Computed values

compound & space group & system & theory & remark & result \\
\hline
Ca2GdO3 & No. 164 & Ni interstitial defect & r2SCAN meta-GGA & with one O atom pushed out of its site, with the framework broken & interstitial nickel binding energy -3.85 eV \\
Al2O4Sr & No. 4 & Ni interstitial defect & r2SCAN meta-GGA & - & interstitial nickel binding energy -3.02 eV; relaxation volume of one Ni interstitial 7.3 Å^3; total magnetic moment of the cell with one extra Ni atom relative to the pristine cell 0.00 μ_B \\
C2NbTa2 & No. 15 & Ni interstitial defect & r2SCAN meta-GGA & - & interstitial nickel binding energy -2.03 eV; relaxation volume of one Ni interstitial 12.0 Å^3; total magnetic moment of the cell with one extra Ni atom relative to the pristine cell 0.00 μ_B \\
GeIn2N4Zn & No. 121 & Ni interstitial defect & r2SCAN meta-GGA & with the framework broken & interstitial nickel binding energy -2.30 eV \\